DFT results

PBEsol predicts that Lu-doped layered hexagonal GaN (16.7% of cation sites, layers held flat) (lattice-matched in plane to wurtzite (0001), biaxially strained by +1%, one SQS supercell (Ga₄₀Lu₈N₄₈)) (remark: the same calculation in HSE06 missed its lab check) has a calculated bandgap (counting any defect levels) of 1.48 eV.

HSE06 predicts that monoclinic (P21/c) Hf0.5Zr0.5O2 with Si on 3.12% of the cation sites and uncompensated vacancies on 1.56% of the O sites (stress-free, one quasi-random Zr16Hf15SiO63 cell) (remark: not checked against measurements) has a calculated bandgap (counting any defect levels) of 1.80 eV.

HSE06 on r²SCAN+rVV10 geometries predicts that polar orthorhombic (Pca21) Hf0.5Zr0.5O2 with Ge on 6.25% of the cation sites and uncompensated vacancies on 1.56% of the O sites (stress-free, one quasi-random Hf15Zr15Ge2O63 cell, uniform polarization reversal with the polar and spacer layers swapping roles) (remark: another path to the same state is lower) has a calculated bandgap (at the transition state) of 3.70 eV.

HSE06 on r²SCAN+rVV10 geometries gives tetragonal (P42/nmc) ZrO₂ doped with 12.5 at.% Ti (cation basis) (in-plane lattice fixed to the polar phase's (001) plane at -2% biaxial strain, most stable orientation of this phase, one Zr₂₈Ti₄O₆₄ special quasirandom structure) (remark: not checked against measurements) a calculated bandgap (counting any defect levels) of 4.83 eV.

HSE06 gives aluminum–silicon co-doped tetragonal ZrO₂ (P42/nmc), on 12.5% and 6.25% of cation sites respectively, with 3.12% of O sites vacant as compensation (zero pressure, one Zr₂₆Al₄Si₂O₆₂ SQS) (remark: not checked against measurements) a calculated bandgap (counting any defect levels) of 5.48 eV.

r²SCAN+rVV10 gives the 180° domain wall on (100) in polar orthorhombic (Pca21) HfO2 (with the tetragonal pattern kept and the polar layers shifted by half a cell, strained across the polar axis by -1.5% along a and 0% along b) (remark: not checked against measurements) a calculated bandgap (of a single domain, on the supercell's k-mesh) of 4.98 eV, a calculated bandgap (with the walls, on the supercell's k-mesh) of 4.87 eV, a ΔE_VBM relative to a single domain of 0.06 eV and a conduction-band edge shift relative to a single domain of -0.05 eV.

HSE06 on r²SCAN+rVV10 geometries gives the polar o-phase of Hf₀.₅Zr₀.₅O₂ (Pca2₁) (biaxially strained (+2%) (111) film, single Hf₁₆Zr₁₆O₆₄ SQS, coherent polarization reversal through the tetragonal structure) a calculated bandgap (at the transition state) of 5.92 eV.

HSE06 on r²SCAN+rVV10 geometries gives aluminum–cerium co-doped tetragonal ZrO₂ (P42/nmc), on 6.25% and 3.12% of cation sites respectively, with 1.56% of O sites vacant as compensation (zero pressure, one Zr₂₉Al₂CeO₆₃ SQS) (remark: not checked against measurements) a calculated bandgap (counting any defect levels) of 3.99 eV.

optB86b-vdW predicts that bilayer PtSe₂ (antiparallel, AbC AcB stacking) (εxx = εyy = -2%, atomic planes listed from the bottom, A/B/C for anions and a/b/c for cations) (remark: not checked against measurements) has a calculated bandgap of 0.63 eV.

r²SCAN+rVV10 gives the 180° domain wall on (110) in polar orthorhombic (Pca21) Hf0.5Zr0.5O2 (with the tetragonal pattern kept and the polar layers shifted by half a cell, cations ordered in planes that alternate along c) (remark: not checked against measurements) a calculated bandgap (of a single domain, on the supercell's k-mesh) of 4.52 eV, a calculated bandgap (with the walls, on the supercell's k-mesh) of 4.51 eV, a ΔE_VBM relative to a single domain of 0.03 eV and a conduction-band edge shift relative to a single domain of 0.02 eV.

HSE06 on r²SCAN+rVV10 geometries predicts that polar orthorhombic (Pca21) Hf0.5Zr0.5O2 with In on 6.25% of the cation sites and Ta on 6.25% of the cation sites (stress-free, one quasi-random Hf14Zr14In2Ta2O64 cell) (remark: not checked against measurements) has a calculated bandgap (counting any defect levels) of 5.35 eV.

HSE06 on r²SCAN+rVV10 geometries predicts that a parallel heterobilayer of SnS₂ on HfS₂ with AbC BcA stacking (stacking listed bottom to top, anions in uppercase, layers strained to a common in-plane lattice constant) (remark: not checked against measurements) has a calculated bandgap of 2.03 eV.

HSE06 on r²SCAN+rVV10 geometries predicts that polar orthorhombic (Pca21) Hf0.5Zr0.5O2 with Si on 6.25% of the cation sites ((111) film at 0% biaxial strain, one quasi-random Hf15Zr15Si2O64 cell) (remark: not checked against measurements) has a calculated bandgap (counting any defect levels) of 5.62 eV.

HSE06 gives AlN (wurtzite), Mg content 4.17% and Ge content 4.17% of cation sites (zero pressure, one Al₄₄Mg₂Ge₂N₄₈ SQS) (remark: this method missed its lab check) a calculated bandgap (counting any defect levels) of 5.14 eV.

r²SCAN+rVV10 gives an NbOI2-type monolayer of NbOCl2 (at +4% strain along the metal-oxygen chain axis with the other axis held, relaxed from a polar start) (remark: not checked against measurements) a calculated bandgap of 1.44 eV.

HSE06 on r²SCAN+rVV10 geometries gives polar Pca2₁ HfO₂ containing Ni on 9.38% of cation sites together with compensating O-site vacancies on 4.69% of O sites (zero stress, single Hf₂₉Ni₃O₆₁ SQS, lowest-energy unconstrained switching path found, 32 f.u. reversed) a calculated bandgap (at the transition state) of 3.90 eV.

HSE06 on r²SCAN+rVV10 geometries predicts that wurtzite GaN with Mg on 12.5% of the cation sites and Zr on 12.5% of the cation sites (stress-free, one quasi-random Ga36Mg6Zr6N48 cell, lowest unconstrained path found for polarization reversal in 48 formula units) has a calculated bandgap (at the transition state) of 2.71 eV.

r²SCAN+rVV10 predicts that polar orthorhombic (Pca21) HfO2 with La on 6.25% of the cation sites and compensating vacancies on 1.56% of the O sites ((111) film at +2% biaxial strain, one quasi-random Hf30La2O63 cell) (remark: not checked against measurements) has a calculated bandgap (counting any defect levels) of 4.03 eV.

HSE06 on r²SCAN+rVV10 geometries gives cation-codoped polar orthorhombic Hf₀.₅Zr₀.₅O₂ containing Gd (12.5% of cation sites) and Ta (12.5% of cation sites) (zero stress, one Hf₁₂Zr₁₂Gd₄Ta₄O₆₄ SQS supercell, coherent switching path through the t-phase) (remark: 4f levels left out) a calculated bandgap (at the transition state) of 5.44 eV.

HSE06 on r²SCAN+rVV10 geometries predicts that wurtzite AlN with Ca on 4.17% of the cation sites and O on 4.17% of the anion sites (stress-free, one quasi-random Al46Ca2N46O2 cell, uniform polarization reversal through the layered hexagonal structure) has a calculated bandgap (at the transition state) of 4.39 eV.

HSE06 on r²SCAN+rVV10 geometries predicts that In-doped wurtzite GaN with In on 16.7% of cation sites ((0001) thin film under -3% biaxial strain, one quasirandom Ga₄₀In₈N₄₈ supercell) (remark: this method missed its lab check) has a calculated bandgap (counting any defect levels) of 2.68 eV.

DD-PBE0 on r²SCAN+rVV10 geometries predicts that Ruddlesden-Popper Ca3Hf2O7 ((001) film at 0% biaxial strain, space group Cmc21) (remark: not checked against measurements) has a calculated bandgap of 6.81 eV.

HSE06 on r²SCAN+rVV10 geometries gives non-polar orthorhombic (Pbcn) Hf0.5Zr0.5O2 with Ti on 9.38% of the cation sites (stress-free, one quasi-random Zr15Hf14Ti3O64 cell) (remark: not checked against measurements) a calculated bandgap (counting any defect levels) of 5.24 eV.

HSE06 on r²SCAN+rVV10 geometries gives Be-doped wurtzite ZnO with Be on 41.7% of cation sites (0 GPa, one Zn₂₈Be₂₀O₄₈ quasirandom supercell, spatially uniform +P to −P switching through P6_3/mmc) a calculated bandgap (at the transition state) of 3.95 eV.

DD-PBE0 on r²SCAN+rVV10 geometries gives the perovskite modification of SrSnO₃ (epitaxial (111) film, +2% in-plane biaxial strain, P21/c symmetry) (remark: not checked against measurements) a calculated bandgap of 3.76 eV.

HSE06 on r²SCAN+rVV10 geometries predicts that polar Pca2₁ HfO₂ containing Sr on 3.12% of cation sites together with compensating O-site vacancies on 1.56% of O sites ((001) thin film, in-plane biaxial strain 0%, one Hf₃₁SrO₆₃ quasirandom supercell, homogeneous ferroelectric switching along the Pbcm path in which O²⁻ penetrates the cation planes) has a calculated bandgap (at the transition state) of 4.97 eV.

LDA gives zinc blende AlN with Mg on 8.33% of the cation sites and Ta on 4.17% of the cation sites (stress-free, one quasi-random Al42Mg4Ta2N48 cell) (remark: the same calculation in HSE06 missed its lab check) a calculated bandgap (counting any defect levels) of 1.62 eV.

HSE06 on r²SCAN+rVV10 geometries gives boron-doped zinc blende GaN, 6.25 at.% on the cation sublattice (zero pressure, one Ga₄₅B₃N₄₈ SQS) (remark: this method missed its lab check) a calculated bandgap (counting any defect levels) of 3.24 eV.

PBEsol gives tetragonal Hf₀.₅Zr₀.₅O₂:Gd,Ta (P42/nmc, 3.12% Gd and 3.12% Ta relative to all cations) (zero pressure, one Hf₁₅Zr₁₅GdTaO₆₄ SQS) (remark: not checked against measurements; 4f levels left out) a calculated bandgap (counting any defect levels) of 3.94 eV.

rev-vdW-DF2 with spin-orbit coupling predicts that a stack of α-In2Se3-type In2S3 (fourfold side up), α-In2Se3-type In2S3 (fourfold side down) and α-In2Se3-type In2S3 (fourfold side down) (bottom to top) in AcBbA BaAcB AbBcA stacking (stacking listed bottom to top, anions in uppercase) (remark: not checked against measurements; rough, as the gap is nearly or fully closed; a negative gap means that bands overlap) has a calculated bandgap of -0.03 eV.

HSE06 on r²SCAN+rVV10 geometries gives In-doped wurtzite AlN with In on 33.3% of cation sites ((0001) thin film, -3% epitaxial strain, one Al₃₂In₁₆N₄₈ SQS supercell, lowest unconstrained path found for ferroelectric switching of 48 f.u.) a calculated bandgap (at the transition state) of 2.81 eV.

HSE06 gives Lu-doped wurtzite AlN with Lu on 41.7% of cation sites (zero pressure, one Al₂₈Lu₂₀N₄₈ SQS) (remark: this method missed its lab check) a calculated bandgap (counting any defect levels) of 3.97 eV.